Calculated properties

Calculations on the (Sr_Hf–Y_Hf) defect complex in Hf1 O2 in Pca21 with PBE0 (remark: the host may rearrange around Sr_Hf(+1)) yield a binding energy (positive if they attract) (Sr_Hf(+1) + Y_Hf(-1) → Sr_Hf–Y_Hf(0)) of 0.38 eV.
With HSE06, we obtain for the (Mg_B–Mg_B) defect complex in h-BN (remark: the host may rearrange around Mg_B–Mg_B(+1); Mg_B–Mg_B can rearrange into a lower defect) a binding energy (positive if they attract) (Mg_B(0) + Mg_B(+1) → Mg_B–Mg_B(+1)) of 2.91 eV.
With HSE06, we obtain for the (N_O–Li_i) defect complex in beta-Ga2O3 in C2/m a binding energy (positive if they attract) (Fermi level at the host's own trapped hole's level) of -2.63 eV, a binding energy (positive if they attract) (Fermi level at mid-gap) of 0.18 eV, a binding energy (positive if they attract) (Fermi level at the conduction band's bottom) of 0.56 eV and a binding energy (positive if they attract) (between neutral defects) of 2.27 eV.
Calculations on the (S_N–Ti_Al) defect complex in wurtzite AlN with HSE06 yield a binding energy (positive if they attract) (S_N(+1) + Ti_Al(+1) → S_N–Ti_Al(+2)) of -0.50 eV, a binding energy (positive if they attract) (S_N(+1) + Ti_Al(0) → S_N–Ti_Al(+1)) of 0.50 eV and a binding energy (positive if they attract) (S_N(+1) + Ti_Al(-1) → S_N–Ti_Al(0)) of 1.43 eV.
With r2SCAN, we obtain for the (N_C–O_i) defect complex in 4H-SiC in P63mc a binding energy (positive if they attract) (N_C(+1) + O_i(0) → N_C–O_i(+1)) of 0.38 eV and a binding energy (positive if they attract) (N_C(+1) + O_i(-2) → N_C–O_i(-1)) of 1.58 eV.
With HSE06, we obtain for the (Nb_Zr–Si_Zr) defect complex in monoclinic ZrO2 in P21/c a binding energy (positive if they attract) (Fermi level at the host's own trapped hole's level) of 0.15 eV, a binding energy (positive if they attract) (Fermi level at mid-gap) of 0.31 eV and a binding energy (positive if they attract) (between neutral defects) of 0.04 eV.
Calculations on the (Si_Ga–Si_Ga) defect complex in alpha-GaN with r2SCAN yield a binding energy (positive if they attract) (Si_Ga(+1) + Si_Ga(+1) → Si_Ga–Si_Ga(+2)) of -0.58 eV.
Calculations on the (As_Si–C_O) defect complex in α-quartz SiO2 with HSE06 (remark: As_Si–C_O can rearrange into a lower defect; the host may rearrange around As_Si–C_O(+2)) yield a binding energy (positive if they attract) (As_Si(+1) + C_O(+1) → As_Si–C_O(+2)) of 1.19 eV.